DFT results

Ni3Cu2Al3 (space group P-1) was studied in PET-OMat-S (machine-learned potential) (remark: without LO-TO splitting), where its top zone-centre optical mode equals 358 cm^-1.
Within PET-MAD-S 1.6 (machine-learned potential), Ta8Pt (space group Fmmm) (remark: without LO-TO splitting) is found to have a top zone-centre optical mode of 169 cm^-1.
MgYNi2Ga2 (space group P-3m1) was studied in SevenNet-l3i5 (machine-learned potential) (remark: without LO-TO splitting), where its top zone-centre optical mode equals 285 cm^-1.
Ga2Al3P4As (space group Imm2) was studied in DFT (PBEsol) (remark: without LO-TO splitting), where its top zone-centre optical mode equals 456 cm^-1.
NbWAl6 (space group C2/m) was studied in PET-OMat-S (machine-learned potential) (remark: without LO-TO splitting), where its top zone-centre optical mode equals 366 cm^-1.
HfRhCuAl (space group F-43m) was studied in DFT (PBEsol) (remark: without LO-TO splitting), where its top zone-centre optical mode equals 260 cm^-1.
Ba5Ga (space group P4/mmm) was studied in rVV10 (remark: without LO-TO splitting), where its top zone-centre optical mode equals 92 cm^-1.
Within MACE-MPA-0 (machine-learned potential), BaSrCl4 (space group R-3m) (remark: without LO-TO splitting) is found to have a top zone-centre optical mode of 169 cm^-1.
Ta3NbMn2 (space group P4/mmm) was studied in DFT (PBEsol) (remark: without LO-TO splitting), where its top zone-centre optical mode equals 286 cm^-1.
HfTiCu (space group P4/mmm) was studied in DFT (PBEsol) (remark: without LO-TO splitting), where its top zone-centre optical mode equals 259 cm^-1.
Co2AgAl4 (space group R3m) was studied in PET-OMat-S (machine-learned potential) (remark: without LO-TO splitting), where its top zone-centre optical mode equals 360 cm^-1.
Nb3Ru4Cu (space group I4/mmm) was studied in PET-MAD-S 1.6 (machine-learned potential) (remark: without LO-TO splitting), where its top zone-centre optical mode equals 257 cm^-1.
Within DFT (PBEsol), PdAu3In2 (space group C2/m) (remark: without LO-TO splitting) is found to have a top zone-centre optical mode of 171 cm^-1.
RbZnI3 (space group C2/m) was studied in SevenNet-0+D3(BJ) (machine-learned potential) (remark: without LO-TO splitting), where its top zone-centre optical mode equals 187 cm^-1.
VFe2Pt3 (space group P4/mmm) was studied in DFT (PBEsol) (remark: without LO-TO splitting), where its top zone-centre optical mode equals 293 cm^-1.
Within DFT (PBEsol), Hf2Mo2C3 (space group C2/m) (remark: without LO-TO splitting) is found to have a top zone-centre optical mode of 725 cm^-1.
ScNi2P2 (space group I4/mmm) was studied in PET-OMat-S (machine-learned potential) (remark: without LO-TO splitting), where its top zone-centre optical mode equals 471 cm^-1.
Ca3Ga4Si2 (space group C2/m) was studied in PET-MAD-S 1.6 (machine-learned potential) (remark: without LO-TO splitting), where its top zone-centre optical mode equals 375 cm^-1.
Within MACE-MPA-0 (machine-learned potential), Pd3CuGa2 (space group Ibam) (remark: without LO-TO splitting) is found to have a top zone-centre optical mode of 271 cm^-1.
RhPd2In6 (space group P-3m1) was studied in DFT (PBEsol) (remark: without LO-TO splitting), where its top zone-centre optical mode equals 181 cm^-1.
Within rVV10, ZrPtSSe3 (space group Cm) (remark: without LO-TO splitting) is found to have a top zone-centre optical mode of 359 cm^-1.
Within MEAM (force field), Pd3Ni4 (space group R3m) (remark: without LO-TO splitting) is found to have a top zone-centre optical mode of 285 cm^-1.
Ta4MoC4 (space group I4/m) was studied in DFT (PBEsol) (remark: without LO-TO splitting), where its top zone-centre optical mode equals 741 cm^-1.
Mg2NiCu (space group Fm-3m) was studied in DFT (LDA) (remark: without LO-TO splitting), where its top zone-centre optical mode equals 313 cm^-1.
Within DFT (PBEsol), Nb4ZnSnC2 (space group P-6m2) (remark: without LO-TO splitting) is found to have a top zone-centre optical mode of 656 cm^-1.
Within EAM (force field), MoPt3Pd3 (space group P6_3/m) (remark: without LO-TO splitting) is found to have a top zone-centre optical mode of 189 cm^-1.
Within DFT (PBEsol), KScRu2O6 (space group Imm2) (remark: doubtful; without LO-TO splitting) is found to have a top zone-centre optical mode of 761 cm^-1.
Al2VO5 (space group Cmcm) was studied in MACE-MPA-0 (machine-learned potential) (remark: without LO-TO splitting), where its top zone-centre optical mode equals 794 cm^-1.
FeIrB (space group Fdd2) was studied in MACE-MPA-0 (machine-learned potential) (remark: without LO-TO splitting), where its top zone-centre optical mode equals 705 cm^-1.
V7Ge (space group I4/mmm) was studied in PET-MAD-S 1.6 (machine-learned potential) (remark: without LO-TO splitting), where its top zone-centre optical mode equals 291 cm^-1.
Within PET-OMAD-S (machine-learned potential), Mg2Au2Ag3 (space group C2/m) (remark: without LO-TO splitting) is found to have a top zone-centre optical mode of 257 cm^-1.
MgCd3S2Se2 (space group R3m) was studied in MACE-MPA-0 (machine-learned potential) (remark: without LO-TO splitting), where its top zone-centre optical mode equals 305 cm^-1.